Calculated properties

Q: What does TASK give for Hf-site In near the a-HfO2/a-In2O3 interface (7-coordinated site (all O) in amorphous HfO2, 5.4 Å away from interface 1) (remark: one site in one model; includes a wider rearrangement of the stack; involves a charge at which the stack's own anions bond to each other; the same calculation in HSE06 missed its lab check)?
A: The (+1/-1) charge transition level above the VBM of amorphous In2O3 is 0.34 eV.